{"compound": "amorphous InGaZnO₄", "system": "Ga atom (bonded to 4 O; 3.93 Å from the defect) at an O vacancy holding one H (charge -1; as H on metal; the missing O was bonded to 1 In and 2 Zn; nearest metals Zn at 1.9 Å, In at 2.2 Å, Zn at 2.4 Å, Ga at 3.0 Å and Zn at 3.5 Å)", "method": "r2SCAN", "remark": "such values missed their lab check; a learned potential made the glass; metals trap two of the electrons, and in HSE06 such forms are almost never as stable as charge +1; the sign means little, as η is near 1", "⁷¹Ga QCC (C_Q) [MHz]": -7.2, "η_Q": 0.94}